First-principles data

Formula	Space group	System	Method	Result
Sr3Ga3Ge2SbO14	P321	+3% biaxial strain in the (0001) plane	r2SCAN+D3(BJ)	E(ε) − E(0) 12.18 meV per atom; average in-plane stress (σ<sub>xx</sub> + σ<sub>yy</sub>)/2 (tensile > 0) 4.653 GPa
Br<sub>3</sub>ClKPdTl	Pm, monoclinic	-	r2SCAN+SOC	energy relative to the composition-weighted average of Tl<sub>2</sub>PdClBr<sub>3</sub> and K<sub>2</sub>PdClBr<sub>3</sub> in their Amm2 forms 0.989 meV per atom